A surface Ru atom (bonded to 9 Ru, and to F of the adsorbate; level with the adsorbate-free surface's top heavy atom; one of 4 alike) beside intact adsorbed MoF6 on bare (0001)-oriented ruthenium surface (surface concentration Γ = 0.99 nm⁻²) was studied in PBEsol ΔSCF on r2SCAN+rVV10 geometries (remark: its lab check passed, but had no case like this; at best metastable, as a reacted form is lower), where its Ru 3d5/2 core-electron binding energy (CEBE) from E_F on a scale anchored to one measured line equals 279.81 eV and its Ru 3d5/2 core-level shift with respect to the substrate line equals -0.18 eV.